Computed values

At the rev-vdW-DF2//r²SCAN+rVV10 level, the etch step (*Si)2SiCl2 → the surface without it + SiCl2(g) (SiCl2 leaving; once the site has reacted with 1 HCl) on Si(111), with one H on each top Si atom (1.15 nm² cell) (remark: r2SCAN+rVV10 missed its lab check on barriers; the saddle may be that of another motion) shows an activation energy of 2.34 eV, an E_TS − E_products(ads) of 0.12 eV and an overall barrier including desorption (largest rise from any state to a later one) of 2.69 eV.
At the HSE06-D3(BJ)//r²SCAN+rVV10 level, the reaction HfCl4 → HfCl3* + Cl* on amorphous SiO2 with 4.1 Si-CH3 groups/nm² (in-plane cell area 1.45 nm²) (remark: r2SCAN+rVV10 missed its lab check on barriers; an unconfirmed saddle; may include the release of crowding strain; one patch of a glass that a learned potential made; the slab may have a lower form) shows an activation barrier from the adsorbed state of 1.93 eV and a TS energy relative to separated reactants of 0.88 eV.